First-principles data

Within LAK on r²SCAN geometries, an O atom (bonded to 1 In and 3 Zn; 3.99 Å from the defect) at interstitial H (charge -1; as a hydroxyl; nearest metals Zn at 2.4 Å, Ga at 2.4 Å, Ga at 2.8 Å, Ga at 3.4 Å and Ga at 3.6 Å) in melt-quenched amorphous InGaZnO4 (quench rate 270 K/ps) (remark: such values missed their lab check; a learned potential made the glass; metals trap two of the electrons, and in HSE06 such forms are almost never as stable as charge +1; includes a lasting rearrangement of the glass) is found to have a ¹⁷O QCC (C_Q) of -2.50 MHz.